Calculated properties

* As_2O≡Ga• centre near the interface of Al₂O₃ on cation-terminated In₀.₅Ga₀.₅As(001), 0.5 Å into the In0.5Ga0.5As from interface 2, the lower cation-terminated (001) face of In0.5Ga0.5As against Al2O3, total charge 0, reaction: Ga• + H2 → Ga-H + H: r²SCAN (remark: one path at one site in one model; not checked against measurements) reaction energy from isolated reactants to isolated products 1.65 eV
* aq. reaction producing HCl + Si(OH)₃(SiH₃) from HOCl + SiH(OH)₂(SiH₃), 1 M undissociated species in pure water, implicit solvent only: ωB97M-V/SMD//B3LYP-D4 (remark: checked against only a few measurements) reaction Gibbs energy ΔrG at 25 °C -363.8 kJ/mol, electronic reaction energy -371.9 kJ/mol
* (1̄11) face of β-ZrF₄, ligand transfer F* + SnCl4 → Cl* + SnFCl3, which hands Cl to a top Zr atom (originally bonded to 6 F), 1.80 nm^2 surface supercell: r²SCAN+rVV10 (remark: not checked against measurements) binding energy of the reactant on the surface before reaction (negative if bound) -0.56 eV, energy of reaction between the separated reactants and the separated products 0.60 eV, energy of the adsorbed products relative to the separated reactants, before desorption -0.37 eV, desorption energy of the volatile product 0.97 eV
* adsorbate-free amorphous InGaZnO₄, etch step *GaF + HF(g) → *GaF-F + H (on 1 O), where F is shared with In (HF splitting its H-F bond; once the site has reacted with 1 HF), at a site with one Ga that starts bonded to O at 1.87, O at 1.89, O at 1.90, O at 1.94 and F at 2.20 Å, 1.16 nm² cell: r²SCAN+rVV10 (remark: one patch of a glass that a learned potential made; the reference surface relaxed to a lower form; the saddle covers only a later part of the step; so low a frequency is only rough) lower bound on the imaginary frequency of the transition state 55 cm⁻¹
* LaAlO₃ glass, one He atom, lowest-energy site in one cell, centered 2.38 Å from the nearest atom of the pristine glass, shortest contact He–O 2.55 Å: r²SCAN on r²SCAN+rVV10 geometries (remark: not checked against measurements; a learned potential made the glass) solution energy (relative to the free gas, negative if bound) 0.23 eV
* elementary step Al(CH₃)Cl₂* + * → AlCl₂* + CH₃* on Co(0001): r²SCAN+rVV10//rev-vdW-DF2 (remark: the same calculation in rev-vdW-DF2 missed its lab check; a bond is so stretched that an adsorbate may be little more than its pieces; the barrier may be far too high, as the path may not begin at the reactant's lowest pose; no saddle, as the path falls straight to the products) Ea along the proposed path (from the adsorbed reactant) 0.37 eV
* amorphous In-Ga mixed oxide with a molar In-to-Ga ratio of 2:1, O atom (neighbours In at 2.10 Å (which has 5 O), In at 2.12 Å (6 O), In at 2.13 Å (5 O), In at 2.56 Å (6 O); 2.59 Å from the defect) at interstitial H (charge -1; as H on metal; nearest metals Ga at 1.5 Å, In at 2.5 Å, Ga at 2.6 Å, Ga at 3.1 Å and In at 3.4 Å): LAK ΔSCF on r²SCAN geometries (remark: not checked against measurements; a learned potential made the glass; usually not the lowest form at this charge; includes a lasting rearrangement of the glass; without the cell's charged background, about 0.2 eV higher per unit of positive charge) O 1s XPS binding energy shift vs. the mean over O atoms in the defect-free film -0.41 eV
* amorphous indium gallium zinc oxide with an atomic ratio of In:Ga:Zn = 1:1:4, Zn atom (bonded to 4 O; 3.25 Å from the defect) at an O vacancy (charge 0; the missing O was bonded to 2 In and 2 Zn; nearest metals In at 1.5 Å, Zn at 1.8 Å, Zn at 2.2 Å, Ga at 3.0 Å and In at 3.1 Å): r²SCAN (remark: such values missed their lab check; a learned potential made the glass) ⁶⁷Zn quadrupolar coupling constant C_Q 39.5 MHz, quadrupole asymmetry parameter η 0.44